Calculated properties

compound & system & functional & remark & mean H-Ti ICOHP (added H bonded to 1 Si and 1 Ti) [eV] & mean H-Ti bond order ICOBI (added H bonded to 1 Si and 1 Ti) & mean H-Si ICOHP (added H bonded to 1 Si and 1 Ti) [eV] & mean H-Si bond order ICOBI (added H bonded to 1 Si and 1 Ti) \\
\hline
a rearranged form of bare C54-TiSi2(001), after adsorbing 0.6 H per nm² & 1.57 nm² cell & r2SCAN+rVV10 & from a provisional projection & -0.87 & 0.14 & -5.10 & 0.69 \\